First-principles data

compound; space group; case; method; remark; result
Ge–Ge bond-breaking reaction between water and GeH2(GeH3)-GeH3 (a cluster representing germanium) under aqueous conditions with H3PO4 as the assisting species; -; 3 additional explicit water molecules, 1 M etchant, direct pathway without adduct formation; PBE0-D3(BJ)/SMD//B3LYP-D4; "this method missed its lab check; ωB97M-V's barriers for Ge and SiGe are far above those from measured etch rates"; "Gibbs free energy barrier at 25 °C (largest rise from the reactants or any preceding minimum) 179.2 kJ/mol; log10 k (Eyring, per bond, k in s⁻¹, 25 °C, 1 M etchant) -18.6"
N2* → 2 N* on F-precovered Ir(111) (13.6 F/nm²); -; slab area 1.03 × 10⁻¹⁴ cm² per cell; harmonic transition-state theory on RPBE//rev-vdW-DF2; the barrier may be too high, as the path starts above the reactants' lowest state; "log10 k_fwd (s⁻¹) at 200 °C -28.8; log10 k_fwd (s⁻¹) at 300 °C -21.6; log10 k_fwd (s⁻¹) at 400 °C -16.5; base-10 logarithm of the per-site reverse rate constant in s⁻¹ at 300 °C and unit coverages 6.3; log10 of the reactive uptake coefficient at 300 °C, excluding site blocking by the layer -35.5"
CH3CH2CH2CH3(a) → CH3CH2CH2CH2(a) + H(a) on the Co(0001) facet; -; -; RPBE//rev-vdW-DF2; -; energy of the activated complex relative to the reactant in the gas phase 1.51 eV
elementary step *MoCl4 + *BH2 → *MoCl3 + *BH2Cl on the Mo(111) surface; -; -; rev-vdW-DF2; this method puts whole depositions too far uphill; ΔE of reaction with adsorbates at infinite separation -0.98 eV
AsNb; No. 109; suspended (112)-oriented film, 1.13 nm in thickness,, 10-atomic-layer slab, asymmetrically terminated, topmost layer Nb, 300 K, J ∥ [11-1]; DFT (r2SCAN); "not checked against measurements; magnetic here, unlike the bulk, perhaps spuriously; functionals differ widely on its moments; very sensitive to the Fermi level"; "Sharvin conductance per unit width with E_F shifted by -0.2 eV 2.00 G₀/nm; Sharvin conductance per unit width with E_F shifted by -0.1 eV 1.18 G₀/nm; Sharvin conductance per unit width with E_F shifted by +0.1 eV 2.02 G₀/nm; Sharvin conductance per unit width with E_F shifted by +0.2 eV 2.91 G₀/nm"
diamond cubic Si; -; hafnium on a lattice site (Hf(Si)), charge q = 0, with off-site relaxation of Hf; r2SCAN + T-matrix and Boltzmann transport; "this method missed its lab check; rough, as it's largely extrapolated to long waves"; lattice thermal conductivity at 300 K for a defect concentration of 1 × 10²¹ cm⁻³ 11.5 W/(m K)
F-terminated β-Ga2O3(010) (11.6 F/nm²); -; reaction Ga* + 3 F* + 2 Htfac(g) → Ga vacancy + GaF(tfac)2(g) + 2 HF(g) (tfac = trifluoroacetylacetonate) at a top Ga atom (originally bonded to 3 F and 2 O), periodic surface cell, 1.37 nm² in area; rev-vdW-DF2//r2SCAN+rVV10; "r2SCAN+rVV10 missed its lab check on which materials etch; the surface is metastable, as it has a lower form"; ΔE_rxn per atom removed (overall reaction) 3.21 eV
gaseous CuF(NH2)⁺; -; triplet, cation of: amidofluorocopper; ωB97X-D3(BJ); a ground state's spin is unsure; "Cu-F internuclear distance 1.689 Å; Cu-N internuclear distance 1.913 Å; θ(F–Cu–N) 180 degrees"
host Zr-O bond close to the interface of an amorphous ZrO2 film on amorphous SiO2; -; 2.1 Å into the amorphous ZrO2 from interface 1, total charge 0, reaction: Zr-O + H2O → Zr-OH + H-O; r2SCAN+rVV10; "one path at one site in one model; the bonds that change differ from those named; an end point may not be fully relaxed; may include a change elsewhere in the stack; not checked against measurements"; E_IS − E(site⁰) − E(H2O, gas) -0.85 eV
CoSi2; Fm-3m; free-standing 1.74 nm thick (111) film, 17 atomic layers, both faces Si-terminated and cut 1.53 Å above the next Si layer, 300 K, current along [1-21]; DFT (r2SCAN); not checked against measurements; "Sharvin conductance per unit width with E_F shifted by -0.2 eV 17.9 G₀/nm; Sharvin conductance per unit width with E_F shifted by -0.1 eV 16.3 G₀/nm; Sharvin conductance per unit width with E_F shifted by +0.1 eV 15.9 G₀/nm; Sharvin conductance per unit width with E_F shifted by +0.2 eV 15.1 G₀/nm"
dissociation of an isolated RhH2F molecule into RhHF and H⁻ upon capture of a free electron; -; -; B2GP-PLYP-D3(BJ)//ωB97X-D3(BJ); "not checked against measurements; a species has a lower, rearranged form"; thermochemical onset at 0 K 2.21 eV
amorphous sp²-bonded BN; -; reaction B-N + HF → B-F + H-N of one molecule with one B-N bond, at one 1.46 Å bond picked as typical, with the attacked B bonded to 3 N, and the leaving N to 3 B at angles of 121° and 129° to the bond; transition-state theory on r2SCAN+rVV10; "not checked against measurements; the glass is a bond-switching model; no tunnelling or back reaction"; log10(A/s⁻¹) at 900 °C (ZPE term included in A) 12.4
amorphous InGaZnO4 with a low mass density of 5.53 g cm⁻³; -; "Zn atom (bonded to 4 O; 3.97 Å from the defect) at an O vacancy (charge 0; the missing O was bonded to 1 In, 2 Ga and 1 Zn; nearest metals Zn at 1.5 Å, Ga at 1.7 Å, Ga at 2.3 Å, In at 2.4 Å and Ga at 3.7 Å)"; HSE06 on r2SCAN geometries; "such values missed their lab check; a learned potential made the glass"; ⁶⁷Zn quadrupolar coupling constant C_Q 24.8 MHz
amorphous In-Ga mixed oxide with a molar In-to-Ga ratio of 1:1; -; "O atom (bonded to 2 In and 1 Ga; 3.15 Å from the defect) at an O vacancy holding two H (charge 0; as two H on metals; the missing O was bonded to 2 In and 1 Ga; nearest metals Ga at 1.9 Å, In at 2.1 Å, In at 2.2 Å, Ga at 3.6 Å and In at 3.7 Å)"; LAK on r2SCAN geometries; "such values missed their lab check; a learned potential made the glass"; ¹⁷O quadrupolar coupling constant C_Q 4.71 MHz
SiBr3I on Si-terminated TiSi(210) (b < c < a setting); -; -; detailed balance with unit sticking on r2SCAN+rVV10//rev-vdW-DF2; "the same calculation in rev-vdW-DF2 missed its lab check on binding energies; some starts fell apart, so it may be short-lived"; "log10(k_des/s⁻¹) at 200 °C 7.9; log10(k_des/s⁻¹) at 300 °C 9.4; log10(k_des/s⁻¹) at 400 °C 10.4"
gas-phase ion-pair formation e⁻ + P(OMe) → P⁻ + OCH3⁺ (rearranged) + e⁻; -; -; r2SCAN-D4//ωB97X-D3(BJ); not checked against measurements; thermochemical onset at 0 K 9.86 eV
surface reaction Rh(CH2CHCH2)(ads) + H(ads) → Rh(ads) + CH3CHCH2(ads) on Rh(211); -; -; rev-vdW-DF2; this method puts whole depositions too far uphill; ΔE of reaction with adsorbates at infinite separation 0.33 eV
OH-terminated α-cristobalite SiO2(101) bearing 4.9 single Si–OH groups per square nanometer; -; "C atom (in C12H29HfN3; bonded to H, N and C) of the adsorbed product of the step O-Hf(NEt2)3* + H → O-Hf(NEt2)2(NEtCHMe)* + H2 (earlier: Hf(NEt2)4 binds at O-H and loses NEt2 as HNEt2), adsorbate coverage of 0.61 per nm²"; HSE06 ΔSCF on r2SCAN+rVV10 geometries; "not checked against measurements; the product may have lower forms; about the mean of a spin-split line"; core-level C 1s binding-energy shift (relative to C bonded to 2 H, N and C in gaseous Hf(NEt2)4) -0.70 eV
hydroxylated monoclinic HfO2(-111), with 2.3 terminal OH and 2.3 bridging OH per nm²; -; "surface Hf atom (bonded to 6 O, and to N of the adsorbate; 1.6 Å below the adsorbate-free surface's top heavy atom) beside intact adsorbed pyridine, coverage 0.76 per nm²"; r2SCAN ΔSCF on r2SCAN+rVV10 geometries; "its lab check passed, but had no case like this; less sure for a transition metal in a compound"; "E_B(Hf 4f7/2) − E_B(substrate Hf 4f7/2) 0.20 eV; Hf 4f7/2 core-level shift excluding final-state screening, relative to the same line of the substrate 0.13 eV; core-hole screening contribution to the Hf 4f7/2 BE shift relative to the substrate signal 0.07 eV"
m-O2Zr; -; substitutional niobium impurity at the zirconium site (Nb(Zr)), ground-state structure at each charge state q; DFT (r2SCAN); not checked against measurements; "lowest principal value of the force dipole tensor at defect charge q = +1, Fermi level at the top of the valence band (positive when it dilates the crystal) -8.4 eV; elastic dipole P_mid (intermediate eigenvalue, positive for outward expansion of the crystal), charge +1, E_F = VBM -4.8 eV; P_1 in the +1 charge state for E_F = E_v (elastic dipole principal values ordered P_1 ≥ P_2 ≥ P_3, positive for dilatation of the crystal) -2.7 eV"
antipolar orthorhombic (Pbca) HfO2 with Al on 6.25% of the cation sites and compensating vacancies on 1.56% of the O sites, with the dopants filling adjacent cation planes in turn, normal to the polar phase's b axis; -; unstrained Hf30Al2O63 supercell; r2SCAN+rVV10; -; volume per cation site 32.47 Å^3
aqueous cleavage of the Ga-O bond of Ga(OH)2(H2O)-OZn(OH)(H2O)2 (a cluster model of an oxide of In, Ga, Zn or Sn, such as IGZO or ITO) by water; -; hydrolysis in pure H₂O, 3 explicit waters in addition to the reactants; ωB97M-V/SMD//B3LYP-D4; "this method missed its lab check; the metal has fewer neighbors than in many solids, so may react far more easily than its film; the metal may hold too few waters; ωB97M-V's barriers on metals are below measured ones; forms with a further bridge, which can be much lower, were left out"; "gas-phase electronic contribution to ΔG‡ at 25 °C 104.5 kJ/mol; continuum solvation contribution to the Gibbs energy of activation at 25 °C -53.5 kJ/mol; zero-point energy contribution to the Gibbs free energy of activation at 25 °C -4.2 kJ/mol; thermal enthalpy contribution to the Gibbs free energy of activation at 25 °C 0.0 kJ/mol; −TΔS‡ at 25 °C -0.6 kJ/mol"
polar Pca2₁ HfO2 containing La on 6.25% of cation sites together with compensating O-site vacancies on 1.56% of O sites; -; (001)-oriented film, ε = -1% (biaxial), one Hf30La2O63 special quasirandom structure, monodomain, x1 along the long cell axis, x3 along P referenced to fluorite; DFT (PBEsol); not checked against measurements; "elastic tensor component C44 87 GPa; elastic tensor component C55 85 GPa; elastic tensor component C66 121 GPa"
amorphous indium gallium zinc oxide with an atomic ratio of In:Ga:Zn = 2:1:1; -; "Zn atom (bonded to 3 O; to 4 O without the defect; 3.80 Å from the defect) at an O vacancy holding two H (charge +2; as one H on metal and a hydroxyl; the missing O was bonded to 2 In and 2 Zn; nearest metals Zn at 1.9 Å, In at 2.2 Å, In at 2.2 Å, Zn at 2.6 Å and Zn at 3.5 Å)"; DFT (r2SCAN); "not checked against measurements; a learned potential made the glass; without the cell's charged background, about 0.2 eV higher per unit of positive charge; with the core hole its sign may differ"; "initial-state chemical shift of the Zn 1s binding energy from its mean in the defect-free film 0.88 eV; initial-state contribution to the Zn 1s binding energy shift, referenced to the same atom with no defect present 0.70 eV"